First-principles data

Q: What does DFT (PBE) give for TaAlB4 in Pmmm?
A: The formation energy per atom is -0.30 eV per atom.

Task: estimate the DFT (PBEsol) result for HfZr2N3 in P-6m2.
Answer: formation energy per atom -1.90 eV per atom

Task: estimate the WC result for ZrSi3O8 in C2 (remark: doubtful: it includes the strain energy of another functional's geometry).
Answer: formation energy per atom -2.87 eV per atom

Task: estimate the DFT (PBE) result for TbV4Al8 in I4/mmm.
Answer: formation energy per atom -0.26 eV per atom